Computed values

Task: estimate the evGW0@r2SCAN result for Cl3InK [R3, #146] (-1% (0001) biaxial strain).
Answer: calculated VBM–CBM gap 4.5 eV

Q: What does rSCAN give for AsAuSr2 [Fm-3m, #225]?
A: The calculated VBM–CBM gap is 0.7 eV.